{"compound": "amorphous InGaZnO₄ generated with a cooling rate of 3 K/ps", "system": "24 Ga atoms, melt-quench model no. 3, without defects", "method": "r2SCAN with semicore states", "remark": "such values missed their lab check; a learned potential made the glass", "mean abs(C_Q) of Ga-71 over all sites [MHz]": 16.1, "mean abs(C_Q) of ⁷¹Ga (15 sites, Ga–O CN = 4) [MHz]": 16.7, "mean abs(C_Q) of ⁷¹Ga (9 sites, Ga–O CN = 5) [MHz]": 15.2}
{"compound": "grain boundary diffusion of S along the Σ5 (310)[001] symmetric tilt grain boundary in fcc Cu", "method": "RPBE", "remark": "the same calculation in r2SCAN missed its lab check", "energy of the segregated solute minus that at its most stable site in bulk Cu [eV]": -0.85}
{"compound": "reaction of Al(N(CH₃)₂)2* with TaI₅* to form Al(N(CH₃)₂)2I* and TaI₄* on Al-terminated Al₃Ta(110)", "method": "r2SCAN+rVV10//rev-vdW-DF2", "remark": "this method puts whole depositions too far uphill", "ΔE_rxn (species adsorbed separately) [eV]": -1.79}
{"compound": "reaction Ru(cymene)(chd)* → Ru(cyclo[C(C(CH3)2)CHCHC(CH3)CHCH])(chd)* + H* on Ru(0001)", "system": "chd: 1,3-cyclohexadiene, cymene: p-cymene", "method": "rev-vdW-DF2", "length of the breaking C-H bond in the transition state [angstrom]": 1.48, "ν‡ (magnitude of the imaginary frequency, fixed slab) [cm^-1]": 831, "q_ads(TS), net Bader charge [e]": -0.22, "zero-point energy correction to the forward activation energy [eV]": -0.13}